{"formula": "ordered Ga0.5Al0.5Sb", "sg": "R3m", "case": "Sb on the Ga site (Sb_Ga)", "xc": "r²SCAN+rVV10 with HSE06 band edges", "remark": "further charges may be stable", "zero-phonon line (ZPL) for electron capture at q = +2 [eV]": 0.64, "relaxation energy for electron capture in charge state +2 [eV]": 0.12, "average vibrational quantum for electron capture by a centre of charge +2 [meV]": 20, "lower bound to the Huang-Rhys S factor for electron capture at a centre in charge state +2": 6.2, "classical energy barrier to non-radiative electron capture by the defect in charge state +2 [eV]": 0.53, "free-to-bound emission peak (radiative electron capture, initial q = +2) [eV]": 0.51}
{"formula": "K1 Na1 Te1", "sg": "Pnma", "case": "Nd substituting for Na (Nd_Na)", "xc": "r²SCAN+rVV10 with HSE06 band edges", "remark": "further charges may be stable", "ZPL for capture of a valence-band hole (initial charge state +1) [eV]": 2.08, "relaxation energy for hole capture in charge state +1 [eV]": 0.42, "avg. phonon energy (h⁺ capture at q = +1) [meV]": 17, "lower limit of the Huang-Rhys parameter for hole capture at q = +1": 25.1, "crossing-point barrier for nonradiative multiphonon hole capture by the center in charge state +1 [eV]": 1.62, "peak photon energy emitted if hole capture by the +1 charge state is radiative [eV]": 1.66}
{"formula": "alpha-BaZn2As2", "sg": "Pnma", "case": "As self-interstitial (As_i)", "xc": "r²SCAN with HSE06 band edges", "ZPL for capture of a valence-band hole (initial charge state 0) [eV]": 0.48, "relaxation energy for hole capture in charge state 0 [eV]": 0.37}
{"formula": "AgNb3O8", "sg": "Ibam", "case": "Co on Nb's site, site 8j at 0.24 0.23 0", "xc": "r²SCAN with HSE06 band edges", "remark": "further charges may be stable", "zero-phonon line (ZPL) for electron capture at q = -1 [eV]": 1.86, "relaxation energy for electron capture in charge state -1 [eV]": 0.69, "average vibrational quantum for electron capture by a centre of charge -1 [meV]": 49, "lower bound to the Huang-Rhys S factor for electron capture at a centre in charge state -1": 13.9, "classical energy barrier to non-radiative electron capture by the defect in charge state -1 [eV]": 0.50, "free-to-bound emission peak (radiative electron capture, initial q = -1) [eV]": 1.17}